{"formula": "substitutional Sb on Si site 4 (2 Ni and 2 Si neighbors) in layer 1 of the a-Ni0.50Si0.50/Si interface (sample 4)", "xc": "a tunnelling model on r2SCAN (VASP, relaxed)", "log₁₀ of the contact resistance-area product in Ω·cm²": -9.07}
{"formula": "O/Pt(1 ML)/Ir(111) (1000 L O2 dosed at 400 K)", "xc": "kinetic Monte Carlo on PET-MAD (a learned potential)", "surface coverage of O atoms [ML]": 0.47}
{"formula": "Tl diffusion via the S-Si⁴⁺-O path with S substituting for O at the SiO2/Si(110) interface (model A, -1.2% strain, around 17, ∠Si-O-Si = 135° and 117°)", "xc": "PET-MAD (a learned potential)", "defect formation energy E_form, taking the atom in crystalline silicon as the reference [eV]": 3.85, "reaction energy of the hop [eV]": 0.884}
{"formula": "a Σ19(116) grain boundary in Cu, second form, with C in hole 3 and C for its roomy atom and its tight atom taken out", "xc": "PET-MAD (a learned potential, grain ang: 16, relaxed ang: 12)", "E_seg per defect [eV]": -1.09, "interfacial energy of the grain boundary [J m⁻²]": -0.0407, "excess volume [Å]": 0.628}
{"formula": "S hopping along Si⁴⁺-Se(for O)-S(for Si⁴⁺) in amorphous SiO2, model A (across 31: Si-O-Si 142°)", "xc": "PET-MAD (a learned potential)", "defect formation energy E_form, taking the atom in crystalline silicon as the reference [eV]": -0.527, "reaction energy of the hop [eV]": 0.236}
{"formula": "Ru (10-11) GB with a vacancy at the open site (5× supercell)", "xc": "PET-MAD (a learned potential)", "E_seg per defect [eV]": 0.0791, "interfacial energy of the grain boundary [J m⁻²]": 0.959, "excess volume [Å]": 0.257}
{"formula": "oxygen on a monolayer of Pd on Au(111), after 1000 L of O2 at 350 K", "xc": "kinetic Monte Carlo on r2SCAN (our DFT code)", "surface coverage of O atoms [ML]": 0.24}
{"formula": "B substituting for Ge in plane 3 (site 3, 2 Ge and 2 Si neighbors) at the a-Ti0.50(Si,Ge)0.50/Si0.5Ge0.5 interface, sample 1", "xc": "HSE06 + SOC", "impurity segregation energy from the bulk [eV]": -0.584, "electron barrier height shift [eV]": 0.658}
{"formula": "In-for-Si substitution at plane 1, site 1 (4-fold coordinated by Si) in a-Ti0.50Si0.50-on-Si contact sample 8", "xc": "r2SCAN (VASP, relaxed, spin orbit: False)", "impurity segregation energy from the bulk [eV]": -0.927, "electron barrier height shift [eV]": 0.0611, "ΔV on dopant incorporation [Å3]": 5.52}
{"formula": "oxygen on Ir(111), after 30 L of O2 at 200 K", "xc": "kinetic Monte Carlo on the mean of r2SCAN and BEEF-vdW", "surface coverage of O atoms [ML]": 0.52}
{"formula": "O/Mo(1 ML)/W(110) (30 L O2 dosed at 400 K)", "xc": "kinetic Monte Carlo on r2SCAN (our DFT code)", "surface coverage of O atoms [ML]": 0.46}
{"formula": "Ru grain boundary on (10-13) with its tightly packed Ru atom replaced by S", "xc": "PET-MAD (a learned potential)", "E_seg per defect [eV]": -0.23, "excess volume [Å]": 0.655}
{"formula": "a Σ11(113) grain boundary in Cu with S for its tight atom, in a 3-fold cell", "xc": "PET-MAD (a learned potential)", "E_seg per defect [eV]": -0.0514, "excess volume [Å]": 0.581}
{"formula": "Ga hopping along S(for O)-Sc(for Si⁴⁺)-O at a Si(110)/SiO2 interface, model C (around 1: Si-O-Si 123° and 144°)", "xc": "PET-MAD (a learned potential)", "reaction energy of the hop [eV]": -0.347, "E_mig [eV]": 0.691}
{"formula": "Σ27(115) boundary of Rh co-doped with C (interstitial site 1) and two F atoms (interstitial site 2 and the large-volume substitutional site)", "xc": "PET-MAD (a learned potential)", "E_seg per defect [eV]": -1.65, "interfacial energy of the grain boundary [J m⁻²]": -2.95, "excess volume [Å]": 1.77}
{"formula": "a-SiO2 model D with Pd hopping by the O-Si(IV)-O route around site 18 (Si-O-Si = 116° and 148°)", "xc": "PET-MAD (a learned potential)", "defect formation energy E_form, taking the atom in crystalline silicon as the reference [eV]": 1.82, "E_mig [eV]": 2.50}
{"formula": "Cu hopping along O-Si⁴⁺-O in amorphous SiO2, model B (around 1: Si-O-Si 117° and 130°) with charge +1", "xc": "PET-MAD (a learned potential)", "reaction energy of the hop [eV]": -0.492, "E_mig [eV]": 0.244}
{"formula": "O/Mo(110) system after a total O2 exposure of 300 L at T = 600 K", "xc": "kinetic Monte Carlo on the mean of r2SCAN and BEEF-vdW", "surface coverage of O atoms [ML]": 1}
{"formula": "silicon atom jump along the Si⁺–Si⁺–O linkage at the SiO2/Si(111) interface (model A, entry no. 16, Si–Si distance of 2.30 Å, Si–O–Si bond angle of 135°)", "xc": "HSE06 (VASP, on relaxed structures)", "defect formation energy E_form, taking the atom in crystalline silicon as the reference [eV]": 3.35, "E_mig [eV]": 0.882}
{"formula": "substitutional P on Si site 2 (1 Zr and 4 Si neighbors) in layer 2 of the a-Zr0.50Si0.50/Si interface (sample 2)", "xc": "DFT (r2SCAN)", "ΔV on dopant incorporation [Å3]": -3.03, "energy retained once the dopant has been removed [eV]": 0.00077, "magnitude of the volume change remaining once the dopant is removed [Å3]": 0.032}
{"formula": "oxygen chemisorbed on a one-atom-thick aluminum overlayer on the (0001) face of titanium at -1.4 percent strain", "xc": "PET-MAD (a learned potential)", "O chemisorption energy at 1/4 ML [eV]": -5.38, "differential O adsorption energy from 1/4 to 1/2 ML [eV]": -5.59, "differential O adsorption energy from 1/2 to 1 ML [eV]": -6.29, "ν(O–surface) at 1/4 ML coverage [1/cm]": 342}
{"formula": "substitutional indium impurity at the a-Ti0.50(Si,Ge)0.50-on-Si0.5Ge0.5 contact (sample 3, atomic plane 4, Si site 1, first shell of 1 Ge and 3 Si)", "xc": "a tunnelling model on r2SCAN (VASP, relaxed, spin orbit: False)", "log₁₀ of the contact resistance-area product in Ω·cm²": -9.35}
{"formula": "Σ5 CSL boundary in Cu with a (310) boundary plane", "xc": "PET-MAD (a learned potential, grain ang: 20, relaxed ang: 14)", "interfacial energy of the grain boundary [J m⁻²]": 0.947, "excess volume [Å]": 0.303}
{"formula": "a Σ19(116) grain boundary in Mo with S in hole 1 and S in hole 3", "xc": "LDA (SIESTA, on a learned potential's structure, single-ζ)", "specific grain boundary resistance [fΩ m²]": 1.087}